Simulation summary

NaCuO2 in C2/m, temperature: 300
functional: r²SCAN+U
lattice thermal conductivity along c at 300 K by the Boltzmann equation in r2SCAN+U: 7.57 W/(m K)

SrV10O15 in Cmce
functional: r²SCAN+U
remark: the magnetic order is undecided
magnetic moment: 0.00 μB per atom

Ag2Se in I4132
functional: r²SCAN
shear modulus: 13 GPa
Young's modulus: 36 GPa

Tl2CdSiTe4 in I-42m, temperature: 600, bands: hse06, carriers: electrons, doping: 19
functional: strained cells' stresses (r²SCAN+rVV10)
longitudinal modulus, as AMSET was given it: 45 GPa